{"formula": "a-Ga-Zn-O (cation ratio Ga:Zn = 1:1)", "case": "O atom (bonded to 1 Ga and 3 Zn; 3.95 Å from the defect) at interstitial H (charge +1; as a hydroxyl; nearest metals Zn at 2.2 Å, Zn at 2.5 Å, Ga at 2.7 Å, Zn at 2.7 Å and Ga at 2.8 Å)", "xc": "r²SCAN", "remark": "not checked against measurements; a learned potential made the glass; includes a lasting rearrangement of the glass; without the cell's charged background, about 0.2 eV higher per unit of positive charge; with the core hole its sign may differ", "O 1s binding energy shift in the initial-state approximation, relative to the O mean in the pristine film [eV]": 0.30, "O 1s binding energy shift in the initial-state approximation, relative to the same atom without the defect [eV]": 0.04}